{"compound": "Ge3Si", "space_group": "P63mc, #186", "system": "(10-10) slab, 13.9 Å slab, dangling bonds saturated with H", "method": "HSE06@PBE", "ionization potential [eV]": 4.70}
{"compound": "In2Ga2Sr", "space_group": "Imm2, #44", "system": "(010) slab, 4.9 Å thick film", "method": "PBE+D4", "work function [eV]": 3.93}
{"compound": "HZO (HfZrO4)", "space_group": "P-4m2, #115", "system": "neutral Zr_Hf, calculated in a cell of 24 atoms", "method": "GGA-PBEsol", "calculated widest gap near the Fermi level [eV]": 4.138, "calculated gap between filled and empty levels [eV]": 4.138}
{"compound": "vanadium(III) oxychloride (VOCl)", "space_group": "Pmmn, #59", "system": "2D slab, 2L", "method": "PBE+U", "electron affinity [eV]": 4.72}
{"compound": "niobium tetratelluride (NbTe4)", "space_group": "P4/mcc, #124", "system": "(110) slab, 18.7 Å thick film", "method": "GGA-PBEsol", "remark": "doubtful: it includes the strain energy of another functional's geometry", "surface energy [J/m²]": 0.30}
{"compound": "NbSSe", "space_group": "P-6m2, #187", "system": "neutral Vac_Nb (next to 6 Se), 24-atom cell, chemical potentials of the pure elements", "method": "PBE+D3(BJ)", "formation energy [eV]": 4.26}
{"compound": "CaSrGe", "space_group": "Pnma, #62", "system": "(001) slab, 18.4 Å thick film", "method": "PBEsol+D3(BJ)", "electron affinity [eV]": 1.32}
{"compound": "Ag4NaKS3", "space_group": "Cm, #8", "method": "rSCAN", "remark": "doubtful: it includes the strain energy of another functional's geometry", "energy of mixing from K2Ag4S3 and Na2Ag4S3 in the C2/m structure [meV/atom]": 10.16}